First-principles data

| Formula | Symmetry | System | Theory | Γ$_{4ph}$/Γ$_{total}$ of heat-carrying phonons at 200 K (r2SCAN+U, BTE) [%] | Phonon mean free path at 50% cumulative lattice thermal conductivity at 200 K (BTE, r2SCAN+U) [nm] |
|---|---|---|---|---|---|
| NaAg3Bi2Ni4V6O24 | C2/c | temperature: 200 | r²SCAN+U | 14.7 | 6.2 |